Formula	Space group	System	Method	Remark	Result
Ti₂GeO₆	C2	-	MACE-MPA-0+D3(BJ) (machine-learned potential)	-	compression modulus 14 GPa
wurtzite AlSb	-	-0.75% isotropic strain within the (0001) plane	DFT (PBEsol)	-	strain energy 1.279 meV atom⁻¹; ⟨σ∥⟩ (tension positive) -0.914 GPa
ZnLa2O4	I4/mmm	-	DFT (PBEsol)	without LO-TO splitting	maximum zone-center phonon frequency (no LO-TO splitting) 658 cm-1
HfWO₅	Pmma	-	CHGNet 0.3.0 (machine-learned potential)	-	shear modulus (VRH average) 80.02 GPa; Hill-averaged Young's modulus 211.6 GPa; Poisson's ratio νH in the Hill approximation 0.322; longitudinal wave speed cL in a polycrystal 6.154 km/s; polycrystalline transverse sound velocity 3.153 km/s; θD from the mean sound velocity 446.8 K